Within r²SCAN, Ce₄Rh₁₂Si (space group #229) is found to have a K0 of 184 GPa.